Calculated properties

Task: estimate the B3LYP result for Mg2ZnBN3 (P63/mmc).
Answer: theoretical band gap 2.56 eV

Q: What does DFT-LDA give for Ti2Pt2GePb (R3m)?
A: The theoretical band gap is 0.73 eV.

Q: What does GGA-PBEsol give for ordered Sr0.5Ca0.5Sb2 (P-1) ((001) in-plane biaxial strain of +0.5%)?
A: The lowest optical phonon at the zone centre (negative if imaginary) is 38.78 cm⁻¹.

Task: estimate the sX-LDA result for Rb2KInBr4 (P2/m) (ε_[001] = -1%, uniaxial).
Answer: theoretical smallest direct gap 3.523 eV

Q: What does r2SCAN+D4 give for ordered Ba0.8Ca0.2Se (I4/mmm)?
A: The mean electronic relative permittivity is 4.829, the long-wavelength refractive index (mean over directions) is 2.197 and the birefringence (extraordinary less ordinary index) is 0.002.

Q: What does r²SCAN give for MgCd3STe3 (P3m1)?
A: The volume is 32.1 Å³/atom.

Task: estimate the r²SCAN result for SrMoF6 (C2/m) ((100) in-plane biaxial strain of +0.75%) (remark: doubtful: it relaxed to a cell whose proportions differ from the given one's by over 8%).
Answer: volume 14.2 Å³/atom

Q: What does GGA-PBEsol give for Ti2AlC (R3m) (remark: without LO-TO splitting)?
A: The highest zone-center phonon frequency is 668 cm-1.

Task: estimate the HSE result for SnSi3Ge6 (Cm) (+3.38% shear strain between [010] and [100]).
Answer: theoretical band gap 0.75 eV

Task: estimate the GGA-PBEsol result for Hg3Cu (I4/mmm) (remark: without LO-TO splitting).
Answer: highest zone-center phonon frequency 113 cm-1

Q: What does r²SCAN give for CdSiN2 (I-42d) (at 15 GPa)?
A: The change in volume is -6.586 %.

Q: What does HSE give for Ba2LaS3 (P-3m1)?
A: The density of states within about 0.2 eV of the Fermi level is 0.270 states/eV per atom, the shear modulus (Hill average) is 32.36 GPa, the Young's modulus (Hill average) is 81.44 GPa, the elastic constant C11 is 95.62 GPa, the elastic constant C12 is 30.47 GPa and the elastic constant C13 is 40.58 GPa.

Task: estimate the AM05 result for ordered LiBa0.5Sr0.5Sb (P-3m1) (cell parameters taken from Li2BaCaSb2).
Answer: theoretical smallest direct gap 0.610 eV

Task: estimate the HSE result for YScCuNi (F-43m) (cell parameters taken from YScIrNi).
Answer: theoretical band gap 0.00 eV

Q: What does HSE give for ThTeF2 (Pmmn) (ε_[001] = -0.8%, uniaxial)?
A: The theoretical band gap is 2.13 eV.

Q: What does r²SCAN give for LaTaO4 (I41/amd)?
A: The mean lattice thermal conductivity at 300 K is 5.495 W/(m K), the lattice thermal conductivity across the c axis at 300 K is 4.771 W/(m K), the lattice thermal conductivity along the c axis at 300 K is 6.944 W/(m K) and the mean lattice thermal conductivity at 300 K with a single isotope of each element is 5.498 W/(m K).

Q: What does HSE give for ScAgSn2 (P4/mmm)?
A: The theoretical band gap is 0.00 eV.

Task: estimate the LAK result for MgPtNiAl (F-43m).
Answer: formation energy -0.72 eV/atom

Q: What does r2SCAN+SOC give for VNi3Se4 (P-43m)?
A: The density of states within about 0.2 eV of the Fermi level is 1.172 states/eV per atom.

Q: What does GGA-PBEsol give for NbRuC (P3m1)?
A: The elastic constant C13 is 173.3 GPa, the elastic constant C33 is 374.4 GPa, the elastic constant C44 is 56.06 GPa, the Drude plasma energy (mean over directions) is 5.109 eV, the Drude plasma energy (in the basal plane) is 4.645 eV and the Drude plasma energy (along c) is 5.931 eV.

Q: What does r²SCAN give for ScBS3 (C2/m)?
A: The hole mass (harmonic mean over directions) is 0.797 m_e.

Task: estimate the r²SCAN result for Sc2Pd2AgAu (Amm2).
Answer: formation energy -0.75 eV/atom

Q: What does DFT-LDA give for Si2GeSn (Fmm2) (+0.5% uniaxial strain along [001])?
A: The energy relative to the unstrained cell is 0.171 meV/atom and the uniaxial stress, positive in tension is 0.445 GPa.

Task: estimate the r²SCAN result for ordered Na0.5Li0.5SrCl3 (R3).
Answer: mean electron effective mass 0.43 m_e

Q: What does RPA@r2SCAN give for In2BiSe (R-3m) (remark: doubtful: it includes the strain energy of another functional's geometry)?
A: The formation energy is -0.20 eV/atom.

Task: estimate the vdW-DF3-opt2 result for Ba2LiAuAs2 (P-6m2) ((10-10) in-plane biaxial strain of -1%).
Answer: density of states within about 0.2 eV of the Fermi level 0.025 states/eV per atom

Q: What does r²SCAN give for Sr4PbS5 (I4/mmm)?
A: The hole mass (harmonic mean over directions) is 0.262 m_e.

Task: estimate the HSE result for Ta2NbWRu2 (Cmmm) (P = 15 GPa).
Answer: volume 15.2 Å³/atom

Task: estimate the HSEsol result for LiZrBi (P4/nmm).
Answer: volume 24.0 Å³/atom

Q: What does r2SCAN+SOC give for PtSe (R3m)?
A: The density of states within about 0.2 eV of the Fermi level is 0.441 states/eV per atom.

Task: estimate the DFT-LDA result for hexagonal YSi2.
Answer: lowest optical phonon at the zone centre (negative if imaginary) 124.8 cm⁻¹

Q: What does r²SCAN give for Mg3MoN4 (Pmn21)?
A: The volume is 12.8 Å³/atom.